Relaxed structures from a DFT study of interstitial Cu at the perfect screw dislocation in GaAs (F-43m)

They can include metastable forms and reference structures, such as a clean host or a free molecule. Learned potentials proposed many of the starting structures, and made any amorphous part.

The defect in the dipole's cell (As288CuGa288, net moment 1 μB), relaxed in r2SCAN:
577
Lattice="21.2493 -19.6576 2.0034 20.655 19.6576 -2.0062 0 0 16.0337" pbc="T T T"
Ga 30.108 10.229 -0.983
As 27.78 9.454 -0.768
Ga 13.839 6.893 -0.68
As 13.841 9.347 -0.749
As 25.467 6.179 -0.577
Ga 16.155 10.181 -0.596
Ga 23.123 10.262 -0.575
As 16.153 12.636 -0.558
Ga 25.429 13.559 -0.6
As 18.509 6.125 -0.508
Ga 20.819 6.967 -0.495
As 20.809 9.422 -0.533
As 23.114 12.719 -0.51
Ga 18.461 13.478 -0.471
Ga 18.537 3.673 -0.366
As 18.438 15.932 -0.321
Ga 20.738 16.787 -0.294
Ga 33.887 0.352 0.038
Ga 40.725 0.403 0.022
As 20.659 19.236 -0.031
Ga 5.789 0.484 0.111
As 25.687 -3.671 0.391
Ga 14.119 -2.955 0.378
As 5.688 2.923 0.383
Ga 35.99 3.625 0.436
Ga 28 -2.842 0.481
As 33.68 2.773 0.607
Ga 8.003 3.696 0.619
As 11.851 -3.883 0.689
Ga 29.97 0.303 0.745
As 8.009 6.161 0.733
As 30.41 -6.946 0.844
Ga 11.81 -6.299 0.767
Ga 31.292 6.928 0.875
As 10.337 9.398 0.985
As 31.288 9.392 0.967
As 9.459 -6.973 1.113
Ga 10.329 6.938 1.063
Ga 32.733 -6.189 1.23
Ga 28.957 3.698 1.221
As 28.961 6.155 1.151
Ga 12.673 10.154 1.222
As 32.721 -3.725 1.329
As 12.726 2.785 1.328
Ga 26.615 10.279 1.273
As 15.017 6.091 1.371
Ga 24.299 6.997 1.433
As 17.324 9.379 1.425
As 24.296 9.453 1.41
As 26.615 12.74 1.354
Ga 14.99 13.439 1.444
Ga 7.04 -2.767 1.524
Ga 15.029 3.634 1.517
As 21.988 6.157 1.516
Ga 17.331 6.923 1.473
Ga 19.636 10.219 1.472
As 19.625 12.673 1.526
Ga 21.934 13.516 1.519
As 4.739 -3.639 1.581
Ga 35.039 -2.942 1.611
As 26.649 2.868 1.554
As 10.711 -0.568 1.657
As 19.706 2.851 1.674
Ga 22.007 3.702 1.655
As 21.899 15.969 1.68
Ga 12.944 0.369 1.914
Ga 26.58 0.405 1.899
As 17.495 -0.454 2.018
As 34.99 -0.496 2.016
As 24.314 -0.411 1.988
Ga 2.282 0.44 2.002
Ga 19.786 0.404 1.96
Ga 37.281 0.376 2.05
As 6.958 -0.332 2.093
As 20.008 -16.804 2.291
Ga 22.311 -15.952 2.306
As 22.187 -3.697 2.288
Ga 17.565 -2.905 2.271
Ga 24.487 -2.849 2.328
As 22.285 -13.498 2.442
As 19.919 -6.989 2.44
Ga 22.228 -6.149 2.445
As 15.265 -3.754 2.4
As 37.182 2.82 2.388
Ga 4.535 3.731 2.405
Ga 17.631 -12.738 2.489
Ga 24.597 -12.661 2.516
As 17.621 -10.282 2.539
As 24.594 -10.203 2.546
Ga 19.933 -9.444 2.489
Ga 15.276 -6.209 2.534
As 15.316 -13.573 2.587
As 26.911 -6.904 2.608
As 29.263 -3.622 2.622
Ga 10.61 -2.914 2.609
Ga 26.908 -9.36 2.68
As 9.176 3.012 2.72
Ga 32.498 3.655 2.738
Ga 12.962 -9.486 2.75
As 12.965 -7.034 2.767
Ga 29.244 -6.097 2.788
As 32.479 6.115 2.827
Ga 30.112 10.239 3.02
Ga 9.075 0.607 3.066
As 11.524 6.106 3.136
As 33.934 -7.06 3.224
Ga 8.288 -6.101 3.18
Ga 29.936 0.671 3.197
Ga 11.524 3.639 3.229
Ga 27.789 6.978 3.212
As 27.788 9.442 3.233
As 30.134 3.068 3.256
Ga 13.844 6.908 3.339
As 13.838 9.365 3.276
As 8.313 -3.63 3.358
Ga 31.57 -2.921 3.362
As 25.468 6.18 3.424
Ga 16.156 10.183 3.417
Ga 23.12 10.254 3.431
Ga 25.425 13.55 3.399
Ga 25.483 3.727 3.548
As 18.502 6.113 3.5
Ga 20.814 6.958 3.512
As 20.807 9.414 3.474
As 16.152 12.638 3.46
As 23.112 12.709 3.495
Ga 18.46 13.481 3.543
As 36.232 -3.766 3.591
Ga 3.544 -2.832 3.646
As 16.215 2.811 3.582
Ga 18.526 3.658 3.645
Ga 38.53 -2.909 3.709
As 23.177 2.887 3.675
As 18.433 15.935 3.697
Ga 20.732 16.79 3.722
As 27.825 -0.346 3.938
As 38.492 -0.458 3.984
As 3.387 -0.393 3.989
As 20.935 -0.427 3.992
Ga 16.26 0.372 3.963
Ga 23.204 0.439 3.961
Ga 40.773 0.404 4.018
As 20.655 19.239 4.007
As 13.933 -0.483 4.066
Ga 5.654 0.44 4.073
Ga 33.913 0.378 4.097
As 23.481 -16.769 4.286
Ga 18.835 -15.993 4.329
As 18.729 -3.728 4.291
Ga 21.026 -2.875 4.261
Ga 18.757 -6.181 4.438
As 25.683 -3.643 4.396
Ga 14.075 -2.927 4.385
As 31.677 -0.574 4.357
As 5.71 2.908 4.393
As 18.806 -13.538 4.472
As 25.762 -13.473 4.527
Ga 21.117 -12.695 4.456
As 21.105 -10.239 4.496
Ga 23.42 -9.4 4.533
As 16.45 -7.021 4.525
As 23.407 -6.943 4.475
Ga 27.99 -2.785 4.47
Ga 35.999 3.638 4.454
Ga 14.15 -12.755 4.637
Ga 16.457 -9.474 4.56
Ga 25.722 -6.102 4.566
As 33.691 2.795 4.64
Ga 28.076 -12.654 4.699
As 14.145 -10.306 4.707
As 28.077 -10.202 4.706
As 11.742 -3.664 4.674
Ga 7.998 3.833 4.679
Ga 11.757 -6.15 4.766
As 7.989 6.255 4.756
Ga 30.404 -9.426 4.936
As 30.413 -6.97 4.855
Ga 31.284 6.951 4.895
As 10.34 9.411 4.995
As 31.288 9.409 4.974
As 9.45 -6.953 5.125
Ga 10.335 6.954 5.069
Ga 32.765 -6.301 5.206
As 28.946 6.214 5.214
As 32.806 -3.883 5.286
Ga 28.92 3.772 5.319
Ga 12.668 10.178 5.254
Ga 26.607 10.279 5.269
As 12.72 2.734 5.368
As 15.014 6.07 5.383
Ga 24.298 6.991 5.441
As 17.325 9.374 5.434
As 24.293 9.447 5.416
As 26.602 12.733 5.358
Ga 7.059 -2.809 5.498
Ga 15.029 3.607 5.537
As 21.986 6.157 5.523
Ga 17.329 6.915 5.484
Ga 19.639 10.216 5.481
As 19.632 12.673 5.535
Ga 14.983 13.443 5.459
Ga 21.943 13.519 5.526
As 4.745 -3.655 5.581
Ga 35.077 -2.959 5.606
As 26.625 2.931 5.575
Ga 9.039 0.556 5.672
As 19.707 2.852 5.681
Ga 22.01 3.704 5.661
As 21.912 15.974 5.686
Ga 19.769 0.403 5.946
Ga 26.648 0.488 5.881
As 17.49 -0.46 5.97
As 35.139 -0.509 5.97
As 6.831 -0.389 6.024
As 24.371 -0.383 5.989
Ga 37.383 0.377 6.035
Ga 12.85 0.329 6.13
Ga 2.289 0.44 6.054
As 20.014 -16.806 6.297
Ga 22.314 -15.957 6.311
As 22.196 -3.685 6.302
Ga 17.557 -2.908 6.268
Ga 24.495 -2.826 6.34
As 22.29 -13.502 6.449
As 15.259 -3.759 6.382
As 37.2 2.813 6.39
Ga 4.533 3.731 6.388
Ga 17.634 -12.731 6.5
Ga 24.6 -12.662 6.526
Ga 19.937 -9.437 6.501
As 19.923 -6.982 6.453
Ga 15.276 -6.212 6.531
Ga 22.234 -6.14 6.456
As 15.32 -13.563 6.606
As 17.624 -10.275 6.553
As 24.589 -10.209 6.553
As 26.897 -6.931 6.609
As 29.221 -3.661 6.595
Ga 12.962 -9.477 6.727
Ga 26.907 -9.388 6.682
As 12.958 -7.023 6.715
As 9.171 2.87 6.653
Ga 29.219 -6.12 6.785
Ga 10.609 -3.015 6.822
Ga 32.439 3.648 6.761
As 32.461 6.112 6.837
As 31.65 -0.597 6.913
Ga 30.107 10.242 7.034
As 10.696 -0.59 7.08
As 11.508 6.103 7.139
Ga 8.268 -6.109 7.198
Ga 31.56 -3.026 7.171
Ga 11.48 3.64 7.204
Ga 27.757 7.051 7.229
As 27.771 9.489 7.248
As 33.917 -7.029 7.272
As 30.106 2.918 7.256
Ga 13.839 6.891 7.342
As 13.843 9.346 7.277
As 8.271 -3.652 7.396
As 25.46 6.192 7.442
Ga 16.156 10.181 7.424
Ga 23.127 10.261 7.44
Ga 25.433 13.555 7.412
As 18.513 6.124 7.511
Ga 20.823 6.965 7.524
As 20.813 9.42 7.485
As 16.152 12.637 7.467
As 23.117 12.717 7.506
Ga 18.462 13.477 7.548
As 36.218 -3.763 7.618
Ga 3.561 -2.825 7.649
As 16.243 2.817 7.601
Ga 25.472 3.738 7.589
Ga 38.516 -2.909 7.727
As 23.169 2.892 7.689
Ga 18.541 3.672 7.655
As 18.436 15.931 7.702
Ga 20.735 16.786 7.726
As 27.728 -0.4 7.932
Ga 33.804 0.323 7.892
As 38.46 -0.461 8.028
As 3.489 -0.381 8.01
As 20.915 -0.418 7.996
Ga 16.427 0.381 7.972
Ga 23.202 0.443 7.955
Ga 40.738 0.402 8.046
As 20.655 19.234 7.998
As 14.186 -0.502 8.056
Ga 5.791 0.484 8.13
Ga 29.916 0.607 8.143
As 23.478 -16.766 8.3
Ga 18.843 -15.988 8.338
As 18.718 -3.72 8.298
Ga 21.018 -2.867 8.268
Ga 18.75 -6.175 8.447
As 25.681 -3.659 8.4
Ga 14.121 -2.952 8.397
As 5.69 2.924 8.401
Ga 35.978 3.61 8.444
As 18.811 -13.536 8.478
As 25.766 -13.471 8.539
Ga 21.12 -12.696 8.462
As 21.108 -10.241 8.504
Ga 23.42 -9.403 8.543
As 16.439 -7.012 8.535
As 23.406 -6.949 8.484
Ga 27.991 -2.817 8.478
Ga 14.133 -12.742 8.647
Ga 16.448 -9.469 8.57
Ga 25.719 -6.113 8.572
As 33.666 2.74 8.608
Ga 8.005 3.698 8.636
Ga 28.073 -12.631 8.743
As 14.126 -10.28 8.714
As 28.077 -10.182 8.732
As 11.853 -3.879 8.707
Ga 11.812 -6.293 8.785
As 8.011 6.164 8.75
Ga 30.41 -9.413 8.949
As 30.403 -6.95 8.858
Ga 31.289 6.966 8.905
As 10.336 9.403 9.002
As 31.293 9.422 8.987
As 9.46 -6.962 9.129
Ga 10.331 6.942 9.08
Ga 32.714 -6.155 9.216
As 28.937 6.277 9.196
Ga 12.665 10.182 9.233
As 32.699 -3.678 9.3
As 12.727 2.786 9.346
Ga 28.949 3.86 9.256
Ga 26.612 10.294 9.298
As 15.019 6.092 9.391
As 17.326 9.38 9.444
As 24.296 9.46 9.431
As 26.616 12.751 9.374
Ga 7.041 -2.768 9.541
Ga 15.031 3.635 9.536
As 21.99 6.159 9.538
Ga 17.333 6.925 9.491
Ga 24.299 7.005 9.456
Ga 19.638 10.219 9.49
As 19.626 12.674 9.545
Ga 14.976 13.46 9.456
Ga 21.936 13.515 9.537
As 4.741 -3.642 9.597
Ga 35.029 -2.923 9.608
As 26.667 2.916 9.572
As 10.711 -0.566 9.674
As 19.71 2.853 9.697
Ga 22.011 3.704 9.679
As 21.899 15.967 9.699
As 34.904 -0.483 9.945
Ga 12.944 0.371 9.933
Ga 26.611 0.448 9.915
As 17.5 -0.451 10.044
As 24.341 -0.39 10
Ga 2.279 0.439 10.025
Ga 19.792 0.406 9.995
Ga 37.222 0.371 10.027
As 6.959 -0.332 10.112
As 20.012 -16.805 10.309
Ga 22.314 -15.952 10.324
As 22.195 -3.689 10.305
Ga 17.569 -2.902 10.292
Ga 24.496 -2.831 10.345
As 15.269 -3.749 10.418
As 37.171 2.814 10.397
Ga 4.535 3.732 10.423
As 22.286 -13.498 10.46
Ga 17.627 -12.742 10.504
Ga 24.597 -12.661 10.533
Ga 19.934 -9.443 10.507
As 19.922 -6.986 10.457
Ga 22.232 -6.142 10.462
As 15.31 -13.582 10.6
As 17.62 -10.283 10.556
As 24.592 -10.203 10.563
As 26.905 -6.907 10.621
Ga 15.28 -6.202 10.553
As 29.241 -3.634 10.609
Ga 10.612 -2.911 10.626
Ga 26.905 -9.362 10.696
Ga 30.064 0.651 10.657
As 9.176 3.014 10.738
Ga 32.48 3.653 10.736
Ga 12.969 -9.471 10.769
As 12.97 -7.022 10.785
Ga 29.233 -6.1 10.799
As 32.482 6.116 10.834
Ga 30.115 10.251 11.046
Ga 9.076 0.609 11.083
As 33.915 -7.022 11.226
Ga 8.29 -6.096 11.199
As 30.132 3.03 11.193
Ga 11.524 3.643 11.246
As 11.523 6.11 11.153
Ga 31.524 -2.873 11.31
Ga 27.778 7.025 11.258
As 13.833 9.38 11.284
As 27.783 9.476 11.269
As 8.315 -3.626 11.376
As 25.468 6.193 11.45
Ga 13.842 6.92 11.352
Ga 16.152 10.195 11.43
Ga 25.426 13.551 11.422
As 18.503 6.115 11.519
Ga 20.814 6.96 11.531
As 20.808 9.416 11.493
Ga 23.121 10.256 11.453
As 16.143 12.651 11.47
As 23.113 12.711 11.514
As 36.206 -3.742 11.606
As 16.217 2.812 11.6
Ga 25.492 3.738 11.563
Ga 18.454 13.488 11.556
Ga 38.51 -2.901 11.722
Ga 3.544 -2.835 11.663
As 23.19 2.891 11.699
Ga 18.527 3.66 11.664
As 18.422 15.943 11.709
Ga 20.724 16.792 11.736
As 27.975 -0.298 11.87
As 38.434 -0.452 11.987
As 3.387 -0.395 12.008
As 20.969 -0.419 12.019
Ga 16.26 0.373 11.984
Ga 23.251 0.443 11.992
Ga 40.731 0.402 12.03
As 20.636 19.241 12.014
As 13.933 -0.481 12.084
As 31.582 -0.526 12.078
Ga 5.654 0.44 12.091
Ga 33.83 0.352 12.071
As 23.481 -16.77 12.305
Ga 18.826 -15.997 12.342
As 18.738 -3.724 12.309
Ga 21.038 -2.869 12.281
As 25.701 -3.628 12.408
Ga 14.077 -2.925 12.403
As 5.711 2.909 12.411
As 18.803 -13.54 12.487
As 25.764 -13.472 12.544
Ga 21.115 -12.695 12.472
As 21.107 -10.238 12.513
As 16.454 -7.018 12.542
As 23.414 -6.936 12.491
Ga 18.763 -6.177 12.455
Ga 28.003 -2.738 12.452
Ga 35.989 3.632 12.464
Ga 14.15 -12.755 12.649
Ga 16.46 -9.472 12.577
Ga 23.421 -9.396 12.551
Ga 25.731 -6.091 12.582
As 33.686 2.781 12.627
Ga 28.077 -12.65 12.715
As 14.149 -10.304 12.722
As 28.079 -10.197 12.722
As 11.744 -3.66 12.693
Ga 7.998 3.835 12.696
Ga 11.76 -6.144 12.786
As 7.989 6.257 12.773
As 30.413 -6.957 12.867
Ga 31.296 6.942 12.908
Ga 30.405 -9.414 12.952
As 10.339 9.418 13.01
As 31.293 9.402 12.991
As 9.452 -6.944 13.147
Ga 10.334 6.96 13.086
Ga 32.757 -6.245 13.214
As 28.967 6.186 13.214
As 32.773 -3.817 13.272
Ga 28.967 3.73 13.297
Ga 12.665 10.194 13.263
Ga 26.605 10.285 13.305
As 12.719 2.735 13.384
As 15.012 6.074 13.394
As 17.322 9.378 13.446
As 24.292 9.449 13.44
As 26.601 12.738 13.386
Ga 7.06 -2.809 13.516
As 21.985 6.158 13.543
Ga 17.326 6.919 13.498
Ga 24.297 6.993 13.464
Ga 19.636 10.22 13.496
As 19.629 12.676 13.547
Ga 14.977 13.455 13.473
Ga 21.94 13.521 13.542
As 4.746 -3.654 13.6
Ga 35.05 -2.925 13.628
As 26.656 2.938 13.585
Ga 15.026 3.61 13.551
Ga 9.039 0.557 13.688
As 19.709 2.852 13.698
Ga 22.012 3.705 13.677
As 21.91 15.977 13.698
Ga 26.786 0.498 13.854
Cu 30.647 0.603 13.95
As 17.497 -0.46 13.985
As 35.049 -0.478 14.001
As 6.832 -0.388 14.041
As 24.472 -0.372 14.01
Ga 19.779 0.403 13.961
Ga 37.318 0.371 14.049
Ga 12.847 0.329 14.147
Ga 2.276 0.439 14.066
As 20.003 -16.807 14.313
Ga 22.307 -15.96 14.326
As 22.214 -3.677 14.319
Ga 17.559 -2.907 14.283
As 15.261 -3.759 14.398
Ga 24.519 -2.819 14.358
As 37.187 2.813 14.407
Ga 4.53 3.73 14.404
As 22.287 -13.504 14.465
Ga 17.632 -12.732 14.516
Ga 24.598 -12.662 14.541
Ga 19.938 -9.435 14.518
As 19.929 -6.979 14.47
Ga 15.277 -6.212 14.547
Ga 22.241 -6.135 14.473
As 15.318 -13.568 14.618
As 17.625 -10.275 14.569
As 24.591 -10.207 14.57
As 26.904 -6.925 14.626
As 29.229 -3.643 14.61
Ga 12.964 -9.479 14.743
Ga 26.91 -9.384 14.697
As 12.96 -7.025 14.732
As 9.17 2.87 14.669
Ga 32.451 3.604 14.745
Ga 29.225 -6.103 14.798
Ga 10.608 -3.015 14.839
As 32.468 6.08 14.846
As 10.693 -0.59 15.098
Ga 8.268 -6.108 15.22
Ga 31.57 -3.058 15.225
As 30.17 2.699 15.17
Ga 11.479 3.641 15.22
As 11.508 6.104 15.154
Ga 27.779 7.004 15.24
As 33.91 -7.009 15.28
As 8.271 -3.651 15.416
As 36.208 -3.749 15.629
As 31.76 -0.683 15.564
As 16.239 2.817 15.614
Ga 25.48 3.724 15.596
Ga 38.509 -2.901 15.743
Ga 3.559 -2.823 15.665
As 23.174 2.888 15.702
As 38.441 -0.454 16.036
As 3.485 -0.38 16.02
As 20.934 -0.419 16.003
As 27.788 -0.424 16.003
Ga 16.423 0.381 15.983
Ga 23.232 0.437 15.953
As 14.183 -0.505 16.069
As 23.474 -16.767 16.315
As 18.721 -3.72 16.313
Ga 21.022 -2.868 16.281
Ga 18.832 -15.991 16.354
As 18.808 -13.538 16.495
Ga 21.118 -12.698 16.478
As 21.107 -10.243 16.52
As 23.407 -6.952 16.501
Ga 18.75 -6.176 16.462
As 25.765 -13.472 16.555
Ga 16.446 -9.473 16.586
Ga 23.419 -9.406 16.559
As 16.439 -7.015 16.551
Ga 25.721 -6.121 16.59
Ga 14.133 -12.753 16.661
As 14.125 -10.288 16.73
As 28.077 -10.182 16.748
Ga 28.072 -12.631 16.759
Ga 30.409 -9.41 16.967
